Simulation summary

When a surface W atom (bonded to 10 W, and to O of the adsorbate; level with the adsorbate-free surface's top heavy atom; one of 5 alike) beside reacted O3 (split into 3 × O (on W)) on bare W(110) (coverage 0.88 per nm²) is calculated with r2SCAN+rVV10 (remark: other products may be lower), the shortest W–W bond length is 2.67 Å, the longest W–W bond is 3.20 Å and the length of the W-O bond to the adsorbed species is 2.03 Å.